Computed values

formula & symmetry & system & theory & holes' conductivity mass on HSE06's bands [mₑ] \\
\hline
Cs1 H1 & Pm-3m & carriers: holes & a thermal average over PBEsol's bands (fitted to HSE06's) & 0.529 \\
H1 Se1 Y1 & P-6m2 & carriers: holes & a thermal average over PBEsol's bands (fitted to HSE06's) & 0.245 \\
ZnTe & F-43m & carriers: holes & a thermal average over PBEsol's bands (fitted to HSE06's, with spin-orbit coupling) & 0.478 \\
NaLi2H3 & P-3m1 & carriers: holes & a thermal average over PBEsol's bands (fitted to HSE06's) & 0.964 \\